DFT results

Compound, Symmetry, Method, Result
WMnPt4, P4/mmm, DFT (r2SCAN), nearest neighbours (Mn–Pt) 2.69 Å; nearest neighbours (W–Pt) 2.74 Å
Au4Mg3Ca2, P2_1/c, DFT (r2SCAN), nearest neighbours (Mg–Au) 2.72 Å; nearest neighbours (Ca–Au) 3.01 Å
BaLaPdSe3, Cmcm, r2SCAN+rVV10, nearest neighbours (Pd–Se) 2.54 Å; nearest neighbours (La–Se) 2.96 Å; nearest neighbours (Ba–Se) 3.24 Å
BiY7Se5, Cmcm, r2SCAN+rVV10, nearest neighbours (Y–Se) 2.79 Å; nearest neighbours (Y–Bi) 3.09 Å
NiTi5Sb3, P6_3/mcm, DFT (r2SCAN), nearest neighbours (Ti–Ni) 2.51 Å; nearest neighbours (Ti–Ti) 2.71 Å; nearest neighbours (Ti–Sb) 2.78 Å
PaCeSr2As4, P2/m, r2SCAN+rVV10, nearest neighbours (Pa–As) 2.84 Å; nearest neighbours (Ce–As) 3.00 Å; nearest neighbours (Sr–As) 3.11 Å
Ca3Cu6Ga2, Im-3m, DFT (r2SCAN), nearest neighbours (Cu–Ga) 2.51 Å; nearest neighbours (Ca–Cu) 2.94 Å
Pt2PdMn, I4/mmm, DFT (r2SCAN), nearest neighbours (Mn–Pd) 2.75 Å; nearest neighbours (Pt–Pt) 2.75 Å
Ba2(H2PO3)2(C2O4), C2/c, r2SCAN+rVV10, nearest neighbours (H–O) 1.01 Å; nearest neighbours (C–O) 1.25 Å; nearest neighbours (H–P) 1.40 Å; nearest neighbours (P–O) 1.51 Å; nearest neighbours (Ba–O) 2.69 Å
PaTlLiTe3, P2_1/m, r2SCAN+rVV10, nearest neighbours (Li–Te) 2.76 Å; nearest neighbours (Pa–Te) 3.01 Å; nearest neighbours (Tl–Te) 3.51 Å
AlZnYGe2, P3m1, DFT (r2SCAN), nearest neighbours (Zn–Ge) 2.50 Å; nearest neighbours (Al–Ge) 2.54 Å; nearest neighbours (Y–Ge) 2.93 Å
NiPd5, R32, DFT (r2SCAN), nearest neighbours (Pd–Pd) 2.70 Å; nearest neighbours (Ni–Pd) 2.71 Å
Nb4Ti2C3S3, C2/c, DFT (r2SCAN), nearest neighbours (Ti–C) 2.15 Å; nearest neighbours (Nb–C) 2.19 Å; nearest neighbours (Ti–S) 2.56 Å
Rb5PTe, P4/mmm, r2SCAN+rVV10, nearest neighbours (Rb–P) 3.38 Å; nearest neighbours (Rb–Rb) 3.62 Å; nearest neighbours (Rb–Te) 3.87 Å
YCl3O12, P6_3/m, DFT (r2SCAN), nearest neighbours (Cl–O) 1.41 Å; nearest neighbours (Y–O) 2.33 Å
Ga2Fe6B, P-62m, DFT (r2SCAN), nearest neighbours (Fe–B) 2.12 Å; nearest neighbours (Fe–Ga) 2.50 Å
Ba2BiSe4, Pbam, r2SCAN+rVV10, nearest neighbours (Bi–Se) 2.82 Å; nearest neighbours (Ba–Se) 3.22 Å
PaFe2AcO8, I-4m2, r2SCAN+U, nearest neighbours (Fe–O) 1.70 Å; nearest neighbours (Pa–O) 2.20 Å; nearest neighbours (Ac–O) 2.47 Å
MnCaLi2Cl6, R3, r2SCAN+U, nearest neighbours (Li–Cl) 2.47 Å; nearest neighbours (Mn–Cl) 2.53 Å; nearest neighbours (Ca–Cl) 2.70 Å
EuLi2GeSe2S2, C2, DFT (r2SCAN), nearest neighbours (Ge–S) 2.22 Å; nearest neighbours (Ge–Se) 2.36 Å; nearest neighbours (Li–S) 2.44 Å; nearest neighbours (Eu–S) 3.12 Å
Zn3AgY4, P4/mmm, DFT (r2SCAN), nearest neighbours (Y–Zn) 3.08 Å; nearest neighbours (Y–Ag) 3.14 Å
DyBaLiTe3, Cmcm, r2SCAN+rVV10, nearest neighbours (Li–Te) 2.72 Å; nearest neighbours (Dy–Te) 3.05 Å; nearest neighbours (Ba–Te) 3.46 Å
NiPd2Zn, I4/mmm, DFT (r2SCAN), nearest neighbours (Ni–Pd) 2.61 Å; nearest neighbours (Pd–Zn) 2.61 Å
GaInCa2Te5, Cmc2_1, r2SCAN+rVV10, nearest neighbours (Ga–Te) 2.58 Å; nearest neighbours (In–Te) 2.81 Å; nearest neighbours (Ca–Te) 3.19 Å
AgGdRaTe3, Cmcm, r2SCAN+rVV10, nearest neighbours (Ag–Te) 2.80 Å; nearest neighbours (Gd–Te) 3.10 Å; nearest neighbours (Ra–Te) 3.54 Å
Sc2MgGa3, Fmmm, DFT (r2SCAN), nearest neighbours (Ga–Ga) 2.52 Å; nearest neighbours (Mg–Ga) 2.59 Å; nearest neighbours (Sc–Ga) 2.98 Å; nearest neighbours (Sc–Mg) 3.03 Å
Ag3Na4RbF12, Im-3, DFT (r2SCAN), nearest neighbours (Ag–F) 2.03 Å; nearest neighbours (Na–F) 2.26 Å; nearest neighbours (Rb–F) 3.02 Å
NbLiSe3, Cc, DFT (r2SCAN), nearest neighbours (Nb–Se) 2.48 Å; nearest neighbours (Li–Se) 2.59 Å
CePuPt2As2, P-3m1, DFT (r2SCAN), nearest neighbours (Pt–As) 2.50 Å; nearest neighbours (Pu–As) 3.15 Å; nearest neighbours (Ce–Pt) 3.19 Å
CsPCl4, C2/m, r2SCAN+rVV10, nearest neighbours (P–Cl) 2.06 Å; nearest neighbours (Cs–Cl) 3.33 Å
Os2NaO2Br6, Immm, r2SCAN+rVV10, nearest neighbours (Os–O) 1.84 Å; nearest neighbours (Os–Br) 2.49 Å; nearest neighbours (Na–Br) 3.11 Å
Zn4Ni15Cr, P4/mmm, DFT (r2SCAN), nearest neighbours (Cr–Ni) 2.48 Å; nearest neighbours (Ni–Ni) 2.48 Å; nearest neighbours (Ni–Zn) 2.49 Å